compound	method	remark	adatom–W bond length (shortest) at the lowest-barrier diffusion transition state [Å]	saddle-point height over the outermost atom of the clean surface, lowest-energy hopping path [Å]	q_Bader(TS), lowest-barrier hop [e]	unsigned Hirshfeld spin moment of the adatom in the transition state for the easiest hop [μ_B]
isolated W adatom on W(110) with 0.25 ML of Ti substituted into the surface layer	r2SCAN+rVV10	the added element's arrangement is assumed	2.36	1.75	-0.34	0.00